{"compound": "tetragonal Sr₂TiRuO₆", "space_group": "P4/mmm", "system": "at 2 GPa", "method": "PET-OMat-S (machine-learned potential)", "volume [Å³/atom]": 12.2}
{"compound": "trigonal Ba₃Sn₂RuO₉", "space_group": "P-3m1", "method": "SevenNet-l3i5 (machine-learned potential)", "volume [Å³/atom]": 14.4}
{"compound": "monoclinic ordered Hf₀.₆Zr₀.₄C", "space_group": "C2/m", "system": "ε_[001] = +1.6%, uniaxial", "method": "DFT (r2SCAN)", "volume [Å³/atom]": 12.8}
{"compound": "orthorhombic TlCu₂Br₃", "space_group": "Cmcm", "method": "DFT (r2SCAN)", "remark": "doubtful", "lattice constant b [Å]": 12.77}
{"compound": "monoclinic ordered CsZnSbSe₀.₅S₂.₅", "space_group": "Cm", "method": "HSE06@PBE", "computed band gap [eV]": 1.50}
{"compound": "B2 FeAl", "system": "+0.8% biaxial strain parallel to (001)", "method": "DFT (LDA)", "net magnetic moment [μB/atom]": 0.35}
{"compound": "rock-salt LiCl", "space_group": "Fm-3m", "system": "+0.8% biaxial strain in the (110) plane", "method": "DFT-PBEsol", "density [g/cm³]": 2.147, "mean distance to the nearest neighbour [Å]": 2.535, "shortest distance from Li to its first shell of neighbours [Å]": 2.535, "longest distance from Li to its first shell of neighbours [Å]": 2.551, "strain normal to the (110) plane [%]": -0.434, "measured": "unstrained LiCl (Fm-3m): density = 2.1 g/cm³ (298 K)"}
{"compound": "tetragonal Pb₂TiSnO₆", "space_group": "I4mm", "system": "+0.8% biaxial strain parallel to (001)", "method": "DFT-PBEsol", "volume [Å³/atom]": 13.0}
{"compound": "rhombohedral RuIr", "space_group": "R-3m", "system": "shear strain of +3.6% between the [0001] and [1-100] directions", "method": "DFT (r2SCAN)", "mean distance to the nearest neighbour [Å]": 2.679, "shortest distance from Ir to its first shell of neighbours [Å]": 2.679, "longest distance from Ir to its first shell of neighbours [Å]": 2.747}
{"compound": "cubic ordered Ge₀.₁₂₅Si₀.₈₇₅", "space_group": "P-43m", "method": "HSE06@PBE", "computed band gap [eV]": 0.95}
{"compound": "TiSn2Se6", "system": "sheet, -1.5% uniaxial strain along a shortest lattice vector", "method": "hybrid DFT (HSE06)", "remark": "doubtful: the result may owe much to the strain of another method's geometry", "computed smallest direct gap [eV]": 1.033}
{"compound": "NaCl-type TlBr", "system": "fixed TlCl cell", "method": "PBE+SOC", "bulk modulus [GPa]": 27, "measured": "unstrained TlBr (Pm-3m): bulk modulus = 22.4 GPa"}